Calculated properties

1. NH₃(ads) → NH₂(ads) + H(ads) on Mo(321) at a NH precoverage of 14.4 nm⁻², 1.11 nm² cell: rev-vdW-DF2 (remark: the search may have missed a lower arrangement of the layer) stretched N-H bond length in the TS geometry (bond breaking) 1.32 Å, magnitude of the TS imaginary frequency with the slab atoms held fixed 1214 1/cm, net adsorbate charge at the transition state from Bader analysis -0.25 e, ZPE correction to the forward barrier -0.14 eV
2. step N₂H₄* + F* → NH₂NH* + HF* on Ru(0001) with a preadsorbed F coverage of 11.8 nm⁻², 1.02 nm² cell: rev-vdW-DF2 stretched N-H bond length in the TS geometry (bond breaking) 2.04 Å, H-F separation at the saddle point for the nascent bond 0.98 Å, magnitude of the TS imaginary frequency with the slab atoms held fixed 574 1/cm, net adsorbate charge at the transition state from Bader analysis 0.12 e, ZPE correction to the forward barrier -0.10 eV
3. reaction Mo((CH3)3CN)2(N(CH3)2)2(NH3)* → Mo((CH3)3CN)2(N(CH3)2)2(NH2)* + H* on Mo/N-terminated β-Mo2N(001): rev-vdW-DF2 (remark: a much lower path may exist) stretched N-H bond length in the TS geometry (bond breaking) 1.33 Å, magnitude of the TS imaginary frequency with the slab atoms held fixed 1201 1/cm, net adsorbate charge at the transition state from Bader analysis -0.90 e, ZPE correction to the forward barrier -0.19 eV
4. the reaction Ta(CH3O)2(NH2)* → Ta(CH3O)2(NH)* + H* on N-terminated ε-TaN(10-11): rev-vdW-DF2 (remark: the barrier may be too low, as DFT didn't follow the whole path) stretched N-H bond length in the TS geometry (bond breaking) 1.32 Å, magnitude of the TS imaginary frequency with the slab atoms held fixed 1297 1/cm, net adsorbate charge at the transition state from Bader analysis -0.20 e, ZPE correction to the forward barrier -0.19 eV
5. N–H scission of adsorbed N,N'-dimethylacetamidine to adsorbed N,N'-dimethylacetamidinate and adsorbed H on Al/Ru-terminated RuAl(110), HMe-amd: N,N'-dimethylacetamidine, Me-amd: N,N'-dimethylacetamidinate: rev-vdW-DF2 stretched N-H bond length in the TS geometry (bond breaking) 1.41 Å, magnitude of the TS imaginary frequency with the slab atoms held fixed 1094 1/cm, net adsorbate charge at the transition state from Bader analysis -0.31 e, ZPE correction to the forward barrier -0.18 eV
6. reaction Hf(CH3)(NH3)Cp2* → Hf(CH3)(NH2)Cp2* + H* on Hf/N-terminated HfN(100): rev-vdW-DF2 stretched N-H bond length in the TS geometry (bond breaking) 1.31 Å, magnitude of the TS imaginary frequency with the slab atoms held fixed 1163 1/cm, net adsorbate charge at the transition state from Bader analysis -0.28 e, ZPE correction to the forward barrier -0.09 eV
7. NH₃(ads) → NH₂(ads) + H(ads) on Ir(111) at a CO precoverage of 7.8 nm⁻², 1.03 nm² cell: rev-vdW-DF2 (remark: the layer rearranges into a higher form than its reference, and a lower one may exist) stretched N-H bond length in the TS geometry (bond breaking) 1.72 Å, magnitude of the TS imaginary frequency with the slab atoms held fixed 707 1/cm, net adsorbate charge at the transition state from Bader analysis -0.10 e, ZPE correction to the forward barrier -0.25 eV
8. NH₃(ads) → NH₂(ads) + H(ads) on Rh(211) with 1.7 nm⁻² of preadsorbed hexafluoroacetylacetonate, 1.78 nm² cell, hfac: hexafluoroacetylacetonate: rev-vdW-DF2 (remark: the layer has a lower arrangement that the search missed; the search may have missed a lower arrangement of the layer) stretched N-H bond length in the TS geometry (bond breaking) 1.45 Å, magnitude of the TS imaginary frequency with the slab atoms held fixed 1094 1/cm, net adsorbate charge at the transition state from Bader analysis 0.02 e, ZPE correction to the forward barrier -0.18 eV